Within PBEsol + Boltzmann transport with a constant mean free path, LaPd2Si2 [I4/mmm] (r2SCAN structure) (remark: the same calculation in r2SCAN missed its lab check) is found to have an apparent carrier density from the size of the mean Hall coefficient at 295 K of 9.31 ×10²² cm⁻³ and a Hall mobility at 295 K per nm of mean free path of 0.554 cm²/(V s).

A Hf atom (in C4H12HfO4; bonded to 4 O, and to 2 Cl of the surface) of reacted Hf(OMe)4 (turned into C4H12Cl2HfO4 (with Cl2 from the slab, on Si)) on Si(100)-(2×1), with one Cl on each dimer atom (coverage 0.85 per nm²) was studied in r2SCAN ΔSCF on r2SCAN+rVV10 geometries (remark: its lab check passed, but had no case like this; its calibration, in a metal, may not carry over; other products may be lower; less sure for a transition metal in a compound), where its core-level Hf 4f7/2 binding energy (from the vacuum level of the adsorbate-free surface, calibrated to one measured line) equals 21.86 eV.

Within HSE06 on r2SCAN geometries, an In atom (bonded to 6 O; 3.77 Å from the defect) at an O vacancy (charge 0; the missing O was bonded to 3 In and 1 Ga; nearest metals Ga at 1.5 Å, In at 1.8 Å, In at 2.3 Å, In at 2.8 Å and In at 3.8 Å) in amorphous mixed oxide of indium, gallium and zinc in the atomic proportions 4:1:1 (remark: such values missed their lab check, which had only other elements; a learned potential made the glass) is found to have a quadrupole coupling C_Q of ¹¹⁵In of 282 MHz.

Within PBEsol ΔSCF on r2SCAN+rVV10 geometries, an S atom (bonded to 2 H, and to Al of the surface; donating an H bond to F) of intact adsorbed H2S on amorphous Al2O3 with 7.2 F per nm² (coverage 0.90 per nm²) (remark: its lab check passed, but had no case like this; one small patch, and a learned potential made the glass; the surface is metastable, as it has a lower form; a bond of the surface opens) is found to have a core-level S 2p3/2 binding energy (from the vacuum level of the adsorbate-free surface, calibrated to one measured line) of 171.03 eV.